Computed values

1. monoclinic Nb₂W₂O₁₁ [C2/m, #12], (001) face: r²SCAN+rVV10 semi-local DFT ionization potential (IP) 9.08 eV, χ (semilocal DFT) 6.85 eV
2. tetragonal ditantalum pentoxide [I4₁/amd, #141]: r2SCAN meta-GGA net magnetic moment μ 0.0 μB/atom
3. monoclinic MnIr₄ [P2₁/c, #14]: r2SCAN meta-GGA net magnetic moment μ 0.0 μB/atom
4. kappa-gallium sesquioxide: G0W0 from r²SCAN (with r²SCAN's spin-orbit coupling added) theoretical lowest direct energy gap at the G0W0 level including spin–orbit interaction 4.96 eV, theoretical ΔEg (direct minus fundamental, SOC-corrected G0W0) 0.00 eV
5. monoclinic Ca₂Bi₂O₇ [C2/c, #15]: r2SCAN meta-GGA theoretical electronic band gap 0.9 eV
6. tetragonal LiCrGeO₄ [P4₁22, #91]: r²SCAN+U shear modulus G 98 GPa, Young's modulus E 247 GPa
7. HfZrO2Se2 [P21]: r2SCAN meta-GGA calculated density 7.72 g/cm^3, energy relative to the most stable decomposition products 70 meV/atom, cohesive energy per atom 6.42 eV atom⁻¹
8. orthorhombic CaNiSi₂ [Cmcm, #63]: r²SCAN+rVV10 net magnetic moment μ 0.0 μB/atom
9. tetragonal InAlSb₂ [P4̄m2, #115]: r²SCANh theoretical min. direct gap 1.43 eV, calculated density 5.02 g/cm^3, energy relative to the most stable decomposition products 9 meV/atom
10. orthorhombic CaThBr₆ [Pmma, #51]: r²SCAN+rVV10 net magnetic moment μ 0.0 μB/atom
11. rhombohedral CuSbS₃ [R3̄, #148]: r²SCAN+rVV10 net magnetic moment μ 0.0 μB/atom
12. hexagonal In₃GaN₄ [P6₃mc, #186]: r²SCAN+rVV10 heat of formation -0.3 eV atom⁻¹
13. cubic Li₁₇Zn₁₅N₁₆ [I4̄3m, #217]: r2SCAN meta-GGA B0 124 GPa
14. monoclinic CoBi₃ [P2₁/c, #14], (010) face: r²SCAN+rVV10 work function 4.0 eV
15. orthorhombic YMg₄Cu [Cmmm, #65], (230) face: r2SCAN meta-GGA work function 3.7 eV
16. trigonal Co₂₄TaSe₅₀ [P3̄m1, #164], (101̄0) face, no spin: r²SCAN+rVV10 specific surface energy 0.9 J m-2
17. tetragonal MnNi₃Pt₄ [I4/mmm, #139]: r2SCAN meta-GGA net magnetic moment μ 1.0 μB/atom
18. Ti2CN [R-3m]: DFT (PBEsol) net magnetic moment μ 0.0 μB/atom
19. Sr2InMoO5N [Cmc21]: HSE06 hybrid DFT theoretical min. direct gap 3.16 eV, theoretical electronic band gap Eg with SOC included 3.16 eV
20. moganite (silicon(IV) oxide), (101) face: r2SCAN meta-GGA (remark: may be polar) specific surface energy 2.3 J m-2 [measured: SiO2 (amorphous): mean surface energy = 0.259 J/m² (296 K, surface in air, HF solution calorimetry)]
21. trigonal AcO [P3̄m1, #164], (011̄2) face: r²SCAN+rVV10 specific surface energy 0.7 J m-2
22. orthorhombic Mg₃Ni₂ [Cmmm, #65]: r2SCAN meta-GGA B0 66 GPa
23. cubic Na₃Ba₂Th₃F₁₈ [Im3̄m, #229], (310) face: r²SCAN+rVV10 (remark: may be polar) specific surface energy 0.8 J m-2
24. cubic ScRu₂Al [Fm3̄m, #225], (100) face: r2SCAN meta-GGA specific surface energy 2.2 J m-2